Computed values

Q: What does r²SCAN+rVV10 give for C2H2 on F-terminated monoclinic HfO2(-111), 18.3 F per nm² (coverage 0.76 × 10¹⁴ cm⁻², molecular state) (remark: the surface is metastable, as it has a lower form)?
A: The minimum non-bonding separation of adsorbate C from surface Hf is 3.36 Å, the largest change in C-H bond length on adsorption is 0.004 Å and the largest Δr(C–C) upon adsorption is 0.003 Å.